First-principles data

[DFT (r2SCAN)] (10-16)[1-210] symmetric tilt GB in hcp Zr: nearest-neighbor Zr-Zr distance (shortest) = 2.87 angstrom